Computed values

| Formula | Space group | System | Method | Result |
|---|---|---|---|---|
| BeTlSbCl$_{6}$ | No. 143 | free-standing 2D crystal, 1 monolayer | hybrid DFT (HSE06) | computed minimum direct band gap 4.085 eV |
| Rh4CoNi5 | C2/m | - | DFT (r2SCAN) | electronic density of states near the Fermi level (within about 0.2 eV) 0.897 states/eV per atom; electron spin polarization in an energy window around E$_{F}$ -50.77 %; highest spin moment of any atom 2.193 Bohr magnetons |